* Mo3IrRhAl3 (P3m1): GGA-PBEsol Hill shear modulus 83.09 GPa, Young's modulus E in the Hill approximation 219.6 GPa, elastic modulus C11 329.0 GPa, elastic modulus C12 156.8 GPa, elastic modulus C13 126.2 GPa, elastic modulus C33 365.1 GPa